DFT results

SiOCH, modeled as methylated amorphous SiO₂ with 2.8 Si-CH₃ and 1.4 OH per nm², reaction O-H* + AlHMe2 → O-AlHMe* + CH4 (AlHMe2 = hydridodimethylaluminium) at a full inhibitor layer of (dimethylamino)trimethylsilane (bound by SiMe3(NMe2) + H* → SiC3H9* + C2H7N; 0.7 per nm²), slab cell with a surface area of 1.45 nm² by r2SCAN+rVV10 (remark: one patch of a glass that a learned potential made; the slab may have a lower form) → transition-state Bader charge of the reacting O atom -1.58 e, transition-state Bader charge of the reacting H atom 0.52 e, transition-state Bader charge of the reacting Al atom 2.39 e, transition-state Bader charge of the reacting C atom -0.69 e
a-HfO₂ slab with 6.7 surface OH per nm², reaction O-H* + HfCpCl3 → O-HfCl3* + CpH (HfCpCl3 = trichloro(cyclopentadienyl)hafnium) at a full inhibitor layer of acetylacetone (enol) (bound by Hacac + OH* → C5H7O2* + H2O; 3.3 per nm²), slab cell with a surface area of 1.19 nm² by r2SCAN+rVV10 (remark: a surface atom is drawn up, over an unknown barrier; an unconfirmed saddle; one patch of a glass that a learned potential made) → transition-state Bader charge of the reacting O atom -1.26 e, transition-state Bader charge of the reacting H atom 0.39 e, transition-state Bader charge of the reacting Hf atom 2.46 e, transition-state Bader charge of the reacting C atom -0.19 e